First-principles data

Compound	Symmetry	Functional	Enthalpy of formation [eV/atom]
Lu2YbO4	Fd-3m	DFT-r2SCAN	-3.64